GeSi5 [Imm2, orthorhombic], pressure: 6 GPa
functional: r2SCAN
distance from germanium to the furthest atom in its first coordination sphere: 2.356 Å
(V − V0)/V0: -5.532 %

Zr4V3CrGe4 [C2/m], at 15 GPa
functional: r2SCAN
distance from germanium to the furthest atom in its first coordination sphere: 2.768 Å
(V − V0)/V0: -7.698 %

epsilon1-Cu3Ge [Pmmn, orthorhombic], +0.75% isotropic strain within the (001) plane
functional: r2SCAN
distance from germanium to the furthest atom in its first coordination sphere: 2.652 Å
strain perpendicular to the (001) plane: -0.884 %